{"compound": "MnFeCoAl", "space_group": "F-43m", "method": "DFT-PBE", "remark": "doubtful: it includes the strain energy of another functional's geometry", "formation energy from the elements [eV per atom]": -0.23}
{"compound": "Al₃Ru₂Rh", "space_group": "P3̄m1", "method": "RPBE", "formation energy from the elements [eV per atom]": -0.80}
{"compound": "FeB-type MnB", "space_group": "Pnma", "system": "spins ferromagnetic", "method": "DFT-PBEsol", "remark": "doubtful: it includes the strain energy of another functional's geometry", "formation energy from the elements [eV per atom]": -0.54, "measured": "MnB (orthorhombic, Pnma): formation enthalpy -75.3 kJ/mol, or -0.39 eV/atom (298.15 K)"}
{"compound": "RuCaSrO₄", "space_group": "I4mm", "method": "DFT (LDA)", "remark": "doubtful: it includes the strain energy of another functional's geometry", "formation energy from the elements [eV per atom]": -2.43}
{"compound": "Al₂GaN₂P", "space_group": "P2₁", "method": "vdW-DF-cx", "remark": "doubtful: it includes the strain energy of another functional's geometry", "formation energy from the elements [eV per atom]": -0.88}
{"compound": "half-Heusler RuTiSb", "space_group": "F4̄3m", "method": "DFT-PBEsol", "formation energy from the elements [eV per atom]": -0.44}
{"compound": "ordered In₀.₅Ga₀.₅S", "space_group": "P6̄m2", "method": "PBE+D3", "formation energy from the elements [eV per atom]": -0.69}
{"compound": "GaBNAs", "space_group": "P6̄m2", "method": "DFT-PBEsol", "remark": "doubtful: it includes the strain energy of another functional's geometry", "formation energy from the elements [eV per atom]": 0.10}
{"compound": "NbWMoSi6", "space_group": "I4mm", "method": "DFT (r2SCAN)", "formation energy from the elements [eV per atom]": -0.39}
{"compound": "Cu₂Sn₃CdO₆", "space_group": "P4mm", "method": "DFT (LDA)", "remark": "doubtful: it includes the strain energy of another functional's geometry", "formation energy from the elements [eV per atom]": -1.09}
{"compound": "TaNbN2", "space_group": "Cm", "method": "DFT-PBE", "formation energy from the elements [eV per atom]": -1.17}
{"compound": "ordered Cs₀.₇₅Rb₁.₂₅O", "space_group": "Cm", "system": "Cm-ordered, unlike-pair fraction 42%", "method": "DFT (r2SCAN)", "remark": "doubtful: it includes the strain energy of another functional's geometry", "formation energy from the elements [eV per atom]": -1.08}